DFT results

Si-Al-B-O glass (cation ratio Si:Al:B = 55:33:12) by r2SCAN meta-GGA (remark: a learned potential made the glass) -> static dielectric constant ε0 5.09
Al-Nb-Hf-O glass (cation ratio Al:Nb:Hf = 40:38:22) by r2SCAN meta-GGA (remark: a learned potential made the glass) -> static dielectric constant ε0 16.0
Te-Si glass (12 at.% Si, balance Te) by r2SCAN with HSE06's shift (remark: a learned potential made the glass) -> refractive index at 1550 nm 4.280
amorphous Zr81Al13Sc6 oxynitride with 50% N by r2SCAN with HSE06's shift (remark: a learned potential made the glass) -> calculated optical band gap (Tauc) 3.04 eV, refractive index at 633 nm 2.545
La22.4Zr16.2Si2.9O32.2N26.3 glass by r2SCAN with HSE06's shift (remark: a learned potential made the glass) -> calculated optical band gap (Tauc) 3.11 eV, refractive index at 633 nm 2.383
amorphous Co55B19P18Zr8 by r2SCAN meta-GGA (remark: a learned potential made the glass) -> mass density (ρ) 7.334 g/cm^3, average coordination number 11.1, mean bond length 2.431 Å, energy of formation ΔEf -0.291 eV atom⁻¹
Hf-Y-O glass (cation ratio Hf:Y = 87:13) by r2SCAN with HSE06's shift (remark: a learned potential made the glass) -> calculated optical band gap (Tauc) 5.48 eV, refractive index at 633 nm 2.095
amorphous Sn35Zn27Al20Ga18 oxide by r2SCAN with HSE06's shift (remark: a learned potential made the glass) -> refractive index at 633 nm 1.939
(La0.88Al0.12)2O3 glass by r2SCAN meta-GGA (remark: a learned potential made the glass) -> static dielectric constant ε0 24.4
S-Ge-Sb glass (38 at.% Ge and 7 at.% Sb, balance S) by r2SCAN+rVV10 (remark: a learned potential made the glass) -> mass density (ρ) 3.565 g/cm^3, Young's modulus 28.5 GPa, average coordination number 2.81, mean bond length 2.344 Å, energy of formation ΔEf -0.205 eV atom⁻¹
amorphous Hf40Al20La20Zr20 oxide by r2SCAN+rVV10 (remark: a learned potential made the glass) -> mass density (ρ) 6.957 g/cm^3, Young's modulus 130 GPa, mean cation coordination number 6.26, mean bond length 2.166 Å, energy of formation ΔEf -3.64 eV atom⁻¹
amorphous Si35Ge5Se60 by r2SCAN with HSE06's shift (remark: a learned potential made the glass) -> refractive index at 1550 nm 2.262
Si29.9Y4.9O61.3N3.9 glass by r2SCAN with HSE06's shift (remark: a learned potential made the glass) -> calculated optical band gap (Tauc) 6.07 eV, refractive index at 633 nm 1.572
glassy Co-Zr-P (11 at.% Zr and 8 at.% P, balance Co) by r2SCAN meta-GGA (remark: a learned potential made the glass) -> mass density (ρ) 8.229 g/cm^3, average coordination number 12.3, mean bond length 2.577 Å, energy of formation ΔEf -0.0940 eV atom⁻¹
Al-Hf-Ti-O glass (cation ratio Al:Hf:Ti = 56:39:5) by r2SCAN meta-GGA (remark: a learned potential made the glass) -> static dielectric constant ε0 13.6
Ti-Ta-Zn-O glass (cation ratio Ti:Ta:Zn = 72:15:13) by r2SCAN+rVV10 (remark: a learned potential made the glass) -> mass density (ρ) 5.001 g/cm^3, Young's modulus 124 GPa, mean cation coordination number 5.64, mean bond length 1.964 Å, energy of formation ΔEf -3.09 eV atom⁻¹
Mg-Si-O glass (cation ratio Mg:Si = 59.5:40.5) by HSE06 hybrid DFT (remark: a learned potential made the glass) -> calculated energy gap including band tails 5.34 eV
Hf-Al-O glass (cation ratio Hf:Al = 83:17) by r2SCAN meta-GGA (remark: a learned potential made the glass) -> static dielectric constant ε0 17.4
glassy Co-Fe-B-Sc (28 at.% Fe, 22 at.% B and 5 at.% Sc, balance Co) by r2SCAN meta-GGA (remark: a learned potential made the glass) -> mass density (ρ) 7.459 g/cm^3, average coordination number 12.2, mean bond length 2.459 Å, energy of formation ΔEf -0.0432 eV atom⁻¹
Si38.3Mg3.8O13.3N44.6 glass by r2SCAN meta-GGA (remark: a learned potential made the glass) -> static dielectric constant ε0 8.05
amorphous Zn69Ge20Al11 oxide by r2SCAN with HSE06's shift (remark: a learned potential made the glass) -> refractive index at 633 nm 1.905
Sb-Te-Ge-As glass (31 at.% Te, 20 at.% Ge and 9 at.% As, balance Sb) by r2SCAN with HSE06's shift (remark: a learned potential made the glass) -> refractive index at 1550 nm 5.564
amorphous Zr79Lu21 oxide by r2SCAN meta-GGA (remark: a learned potential made the glass) -> static dielectric constant ε0 21.5
Al-Mg-Zr-O glass (cation ratio Al:Mg:Zr = 60:34:6) by r2SCAN with HSE06's shift (remark: a learned potential made the glass) -> calculated optical band gap (Tauc) 5.56 eV, refractive index at 633 nm 1.709
amorphous Al37B33Si22La8 oxide by r2SCAN+rVV10 (remark: a learned potential made the glass) -> mass density (ρ) 2.895 g/cm^3, Young's modulus 76.2 GPa, mean cation coordination number 4.08, mean bond length 1.757 Å, energy of formation ΔEf -2.98 eV atom⁻¹
Si-Zr-Al-Ti-O glass (cation ratio Si:Zr:Al:Ti = 31:24:23:22) by r2SCAN meta-GGA (remark: a learned potential made the glass) -> static dielectric constant ε0 10.7
Ge-Te-Ga-S glass (31 at.% Te, 16 at.% Ga and 13 at.% S, balance Ge) by r2SCAN with HSE06's shift (remark: a learned potential made the glass) -> refractive index at 1550 nm 4.108
IGTO glass (In:Ga:Sn = 77:16:7) by r2SCAN meta-GGA (remark: a learned potential made the glass) -> static dielectric constant ε0 15.2
Al21.6Hf18.4O41.4N18.6 glass by r2SCAN with HSE06's shift (remark: a learned potential made the glass) -> calculated optical band gap (Tauc) 3.98 eV, refractive index at 633 nm 2.075
Te-Se-Ge-Sb glass (27 at.% Se, 18 at.% Ge and 5 at.% Sb, balance Te) by r2SCAN meta-GGA (remark: a learned potential made the glass) -> static dielectric constant ε0 20.3
glassy Co-Y-C-B (18 at.% Y, 10 at.% C and 8 at.% B, balance Co) by r2SCAN meta-GGA (remark: a learned potential made the glass) -> mass density (ρ) 7.057 g/cm^3, average coordination number 11.1, mean bond length 2.602 Å, energy of formation ΔEf 0.0124 eV atom⁻¹
Te-Ge-Se-Si-As glass (18 at.% Ge, 11.7 at.% Se, 11 at.% Si and 6 at.% As, balance Te) by a learned potential -> mass density (ρ) 4.744 g/cm^3, total atom concentration 29.18 atoms/nm³, average coordination number 2.692